Calculated properties

[PBEsol] Sn3Si5C2Ge6 (P1), neutral C vacancy (next to 4 Si), 32-atom cell, chemical potentials of the pure elements (remark: doubtful): defect formation energy = -0.53 eV
[PBEsol] Zn4Al3 (P63/m), neutral Zn antisite on the Al site, supercell of 28 atoms: density of states within about 0.4 eV of the Fermi level = 0.347 states/eV per atom
[r2SCAN+SOC] BaZnP (010) (C2/m), thickness t = 12.5 Å: ionization potential = 2.67 eV
[r2SCAN] Sr3AsClBr2 (P4/mmm), neutral Cl antisite on the Br site, 28-atom cell, chemical potentials of the pure elements: defect formation energy = -0.37 eV
[PBEsol] Rb4CaBr6 (R-3c), neutral Ca vacancy, 44-atom cell, chemical potentials of the pure elements: defect formation energy = 8.50 eV
[PBEsol] Tl2MnSnTe4 (I-42m) (remark: not the ground state): calculated band gap = 0.00 eV
[PBEsol] Ti3Ga2N (P4132), substitutional S impurity at the N site, 1-in-4 replacement: density of states within about 0.4 eV of the Fermi level = 0.627 states/eV per atom
[r2SCAN+rVV10] SrGe2I5Br (Cm): hole mass (harmonic mean over directions) = 1.088 m_e, energy of mixing from SrGe2Br6 and SrGe2I6 in the C2/m structure = 16.57 meV/atom
[evGW@r2SCAN] Sn3PtSSe7 (P1) (remark: doubtful): calculated widest gap near the Fermi level = 0.801 eV, calculated gap between filled and empty levels = 0.801 eV
[r2SCAN] Fe4CoPt2Ni (110) (P4mm), thickness t = 5.7 Å: net moment = 1.98 μB per atom
[rev-vdW-DF2] Zr2Ir6B (111) (Fm-3m), thickness t = 18.6 Å (remark: doubtful: it includes the strain energy of another functional's geometry): surface energy = 2.77 J/m²
[HISS] Ti2VCN2 (001) (I4/mmm), thickness t = 12.7 Å: density of states within about 0.2 eV of the Fermi level = 0.338 states/eV per atom